triclinic C<sub>8</sub>H<sub>26</sub>Al<sub>2</sub>N<sub>4</sub> [P-1, #2] (at 1.5 GPa) was studied in r²SCAN+D3(BJ), where its conduction-band effective mass equals 1.05 m₀.